We ran r2SCAN molecular dynamics on a recoiling As atom in GaAs in F-43m (individual trajectory, 144-atom cell, T = 0 K, struck atom bound to 4 Ga atoms and given 10.9 eV of kinetic energy, directed about 3° from [-1-1-1] and 3° from the direction of a bonding partner, Ga atom 2.5 Å forward along the recoil axis at a lateral offset of 0.1 Å) and found that its instantaneous KE of the primary recoil (t = 7.31 fs) is 9.70 eV, its instantaneous KE of the primary recoil (t = 9.56 fs) is 8.66 eV, its instantaneous KE of the primary recoil (t = 11.94 fs) is 7.17 eV, its instantaneous KE of the primary recoil (t = 17.64 fs) is 2.82 eV, its instantaneous KE of the primary recoil (t = 27.71 fs) is 0.05 eV and its instantaneous KE of the primary recoil (t = 40.23 fs) is 0.55 eV.
When a recoiling Al atom in Al2O3 (corundum structure, PKA coordinated by 6 O, 190-atom supercell, T = 0 K, recoil direction about 3° from [10-10] and 37° from the direction to a bonded neighbor, impact parameter 0.6 Å with the Al atom 2.7 Å ahead, single trajectory at a PKA energy of 88.7 eV) is calculated with r2SCAN molecular dynamics, the instantaneous KE of the primary recoil (t = 36.94 fs) is 0.56 eV, the instantaneous KE of the primary recoil (t = 55.06 fs) is 1.31 eV, the instantaneous KE of the primary recoil (t = 80.71 fs) is 0.74 eV, the instantaneous KE of the primary recoil (t = 120.88 fs) is 0.57 eV, the instantaneous KE of the primary recoil (t = 183.01 fs) is 0.37 eV and the instantaneous KE of the primary recoil (t = 272.68 fs) is 0.11 eV.
When a recoiling Si atom in SiC in P63mc (4H, one of the inequivalent sites, 4 bonds to C, 192-atom cell, T = 0 K, recoil ~3° off [10-10], 17° off the vector to a bonded neighbor, impact parameter b = 0.5 Å for C lying 1.8 Å ahead, E_PKA = 24.8 eV, single run) is calculated with r2SCAN molecular dynamics, the instantaneous KE of the primary recoil (t = 3.45 fs) is 21.04 eV, the instantaneous KE of the primary recoil (t = 5.19 fs) is 15.61 eV, the instantaneous KE of the primary recoil (t = 8.02 fs) is 7.22 eV, the instantaneous KE of the primary recoil (t = 10.78 fs) is 4.16 eV, the instantaneous KE of the primary recoil (t = 16.79 fs) is 1.99 eV and the instantaneous KE of the primary recoil (t = 24.45 fs) is 0.83 eV.
We ran r2SCAN molecular dynamics on a recoiling N atom in Si3N4 (β-Si3N4, site on a C3 axis, CN = 3 (Si), 182-atom cell, T = 0 K, E_PKA = 14.3 eV, initial velocity ≈3° off [-1010], 50° from a PKA→neighbor bond, impact parameter b = 1.3 Å to Si at 1.1 Å along the path, one MD run) and found that its instantaneous KE of the primary recoil (t = 28.04 fs) is 0.71 eV, its instantaneous KE of the primary recoil (t = 41.48 fs) is 0.10 eV, its instantaneous KE of the primary recoil (t = 59.02 fs) is 0.09 eV, its instantaneous KE of the primary recoil (t = 87.09 fs) is 0.07 eV, its instantaneous KE of the primary recoil (t = 132.04 fs) is 0.43 eV and its instantaneous KE of the primary recoil (t = 195.2 fs) is 0.09 eV.
We ran r2SCAN molecular dynamics on a recoiling O atom in Si2N2O (sinoite structure, c < b < a, PKA bonded to 2 Si, 200-atom supercell, 0 K, recoil away from a neighbor about 3° off their bond axis, 29° from the direction to a bonded neighbor, 99° from the c axis, impact parameter 0.5 Å with the N atom 2.7 Å ahead, single trajectory, PKA energy 20.6 eV) and found that its instantaneous KE of the primary recoil (t = 28.94 fs) is 2.45 eV, its instantaneous KE of the primary recoil (t = 41.24 fs) is 0.97 eV, its instantaneous KE of the primary recoil (t = 62.98 fs) is 0.27 eV, its instantaneous KE of the primary recoil (t = 94.5 fs) is 0.41 eV, its instantaneous KE of the primary recoil (t = 140.48 fs) is 0.29 eV and its instantaneous KE of the primary recoil (t = 210.88 fs) is 0.03 eV.
We ran r2SCAN molecular dynamics on a recoiling O atom in HfO2 (monoclinic baddeleyite structure, axes a < b < c, β = 99°, bonded to 4 Hf, 192-atom cell at 0 K, kicked along [1 0.07 0.37], 61° from pointing at a bonded neighbour, on a line that passes 0.9 Å from the O atom 2.8 Å ahead, one trajectory after a recoil of 27.1 eV) and found that its instantaneous KE of the primary recoil (t = 28.56 fs) is 5.73 eV, its instantaneous KE of the primary recoil (t = 42.1 fs) is 5.82 eV, its instantaneous KE of the primary recoil (t = 62.23 fs) is 2.59 eV, its instantaneous KE of the primary recoil (t = 95.34 fs) is 0.45 eV, its instantaneous KE of the primary recoil (t = 138.47 fs) is 0.20 eV and its instantaneous KE of the primary recoil (t = 210.56 fs) is 0.09 eV.
We ran r2SCAN molecular dynamics on a recoiling Ge atom in SiGe in F-43m (E_PKA = 22.6 eV, one run, T = 0 K, 144 atoms, CN = 4 (Si), initial velocity along [-0.2 -1 -0.57], 29° off the PKA→bonded neighbor vector, impact parameter b = 1.2 Å to Si 2.1 Å ahead) and found that its instantaneous KE of the primary recoil (t = 5.69 fs) is 21.16 eV, its instantaneous KE of the primary recoil (t = 8.73 fs) is 19.05 eV, its instantaneous KE of the primary recoil (t = 11.95 fs) is 16.12 eV, its instantaneous KE of the primary recoil (t = 17.38 fs) is 12.07 eV, its instantaneous KE of the primary recoil (t = 26.29 fs) is 9.57 eV and its instantaneous KE of the primary recoil (t = 40.17 fs) is 6.65 eV.
When a recoiling O atom in MgO in Fm-3m (E_PKA = 42.8 eV, one run, T = 0 K, 184 atoms, CN = 6 (Mg), initial velocity along [0.2 -0.44 1], 26° off the PKA→bonded neighbor vector, impact parameter b = 0.8 Å to Mg 4.6 Å ahead) is calculated with r2SCAN molecular dynamics, the instantaneous KE of the primary recoil (t = 27.8 fs) is 5.99 eV, the instantaneous KE of the primary recoil (t = 41.82 fs) is 1.07 eV, the instantaneous KE of the primary recoil (t = 63.94 fs) is 0.19 eV, the instantaneous KE of the primary recoil (t = 92.26 fs) is 0.62 eV, the instantaneous KE of the primary recoil (t = 139.24 fs) is 0.78 eV and the instantaneous KE of the primary recoil (t = 210.95 fs) is 0.26 eV.
When a recoiling Si atom in Si in Fd-3m (individual trajectory, 144-atom cell, T = 0 K, struck atom bound to 4 Si atoms and given 11.9 eV of kinetic energy, directed about 3° from [-2-1-1] and 59° from the direction of a bonding partner, Si atom 4.4 Å forward along the recoil axis at a lateral offset of 0.8 Å) is calculated with r2SCAN molecular dynamics, the instantaneous KE of the primary recoil (t = 3.75 fs) is 11.28 eV, the instantaneous KE of the primary recoil (t = 5.03 fs) is 10.88 eV, the instantaneous KE of the primary recoil (t = 7.66 fs) is 9.95 eV, the instantaneous KE of the primary recoil (t = 11.84 fs) is 8.63 eV, the instantaneous KE of the primary recoil (t = 16.32 fs) is 7.66 eV and the instantaneous KE of the primary recoil (t = 24.39 fs) is 6.11 eV.
When a recoiling N atom in AlN in P63mc (WZ, 4 bonds to Al, 192-atom cell, 0 K, knock-on ≈3° off [000-1], 3° from head-on with a bonded atom, impact parameter b = 0.1 Å to Al 1.9 Å ahead, E_PKA = 117 eV, single run) is calculated with r2SCAN molecular dynamics, the instantaneous KE of the primary recoil (t = 292.4 fs) is 0.33 eV and the instantaneous KE of the primary recoil (t = 437.7 fs) is 0.46 eV.
When a recoiling O atom in SiO2 (α-quartz structure, PKA coordinated by 2 Si, 180-atom supercell, T = 0 K, recoil direction ~3° from [000-1] and 45° from the direction to a bonded neighbor, impact parameter 1.2 Å to the Si atom 1.1 Å ahead, single trajectory at a PKA energy of 20.6 eV) is calculated with r2SCAN molecular dynamics, the instantaneous KE of the primary recoil (t = 28.74 fs) is 2.96 eV, the instantaneous KE of the primary recoil (t = 43.43 fs) is 0.53 eV, the instantaneous KE of the primary recoil (t = 61.92 fs) is 0.06 eV, the instantaneous KE of the primary recoil (t = 95.67 fs) is 0.39 eV, the instantaneous KE of the primary recoil (t = 140.51 fs) is 0.32 eV and the instantaneous KE of the primary recoil (t = 207.79 fs) is 0.23 eV.